First-principles data

Al2InGa3Sb6 (space group Cm, No. 8), neutral In-on-Sb antisite defect (In_Sb) (site 3 of 4), supercell size: 36 atoms by optB86b-vdW => calculated E_gap (HOMO-LUMO) 0.000 eV
Si, neutral Li at an interstitial site (Li_i), supercell size: 54 atoms by GGA-PBEsol => largest displacement of a host atom 0.081 angstrom
Ca2ZnGe3H2 (space group Pm, No. 6), substitutional Rb on the Ca site (Rb_Ca) (site 1 of 2), 1 out of 8 by GGA-PBE => average DOS within approximately ±0.4 eV of the Fermi level 0.115 states/eV per atom
PbSnTe2 (space group R-3m), (11-20) surface, 4.6 Å film by GGA-PBE => ionisation energy 4.60 eV
Sb2SSeTe (space group R3m, No. 160), two-dimensional structure, 1-layer by r2SCAN+D3(BJ) (remark: doubtful) => ionisation energy 5.99 eV
half-Heusler ScPtSb, substitutional Hf on the Sc site (Hf_Sc), 1 out of 16 by r²SCAN => substitution energy E_sub 1.57 eV
WMn(010) surface (space group Cmm2, No. 35), 8.5 Å slab by GGA-PBEsol => electron work function 4.88 eV
Cr3Si (space group Fm-3m), (110) surface, 8.0 Å film by GGA-PBEsol (remark: doubtful) => calculated band gap 0.00 eV [expt.: bulk Cr3Si (A15, Pm-3n): band gap = 0 eV (metallic, no gap)]
BaSrTi2O6 (space group I4mm, No. 107), neutral vacancy on the Ti sublattice (V_Ti), 30-atom cell, chemical potentials of the pure elements by GGA-PBEsol => formation enthalpy 14.89 eV
2H-SnS2, two-dimensional structure, 1-layer by PBE+D3(BJ) => ionisation energy 6.74 eV [expt.: SnS2 (P-3m1): ionisation energy = 6.54 eV]
Mg2SSe (space group P3m1, No. 156) by GGA-PBE => unit-cell parameter a 4.150 angstrom, lattice parameter c 6.678 angstrom
WMo3S8 (space group Pmm2), neutral Mo vacancy (site 2 of 3), 24-atom cell by LDA (remark: doubtful: the moment doesn't fit the electron count, so bands are partly filled on this k-mesh) => total spin moment per cell 1.685 Bohr magnetons, maximum spin magnetic moment on a single atom 0.238 Bohr magnetons